Computed values

When Li7Nb9O18 [P63/mmc] is calculated with r2SCAN, the elongation of the equilibrium shape is 1, the flatness of the equilibrium shape is 1.27, the share of the equilibrium shape on its main form of face is 32 %, the mean surface energy of the equilibrium shape is 1.62 J/m², the formation energy of a 5 nm particle is -2.481 eV per atom and the sphericity of the equilibrium shape is 0.96. We ran r2SCAN+rVV10 on Sr2BeSb2 [Pnma] (remark: another defect is cheaper) and found that its energy of the cheapest swap of two unlike atoms is 3.16 eV. We ran r2SCAN on K₅Na₂₄ [Cmmm] and found that its magnetic moment is 0.00 μB/atom. We ran r2SCAN on a (0 1 0)-oriented surface of CrB-type manganese monoboride and found that its work function is 3.66 eV.